Computed values

Br adatom on Al-terminated Al3Ti(110); detailed balance with unit sticking on RPBE//rev-vdW-DF2 (remark: the same calculation in rev-vdW-DF2 missed its lab check on binding energies); log10 of the desorption rate constant in s⁻¹ (200 °C) -15.9; log10 of the desorption rate constant in s⁻¹ (300 °C) -10.7; log10 of the desorption rate constant in s⁻¹ (400 °C) -7.1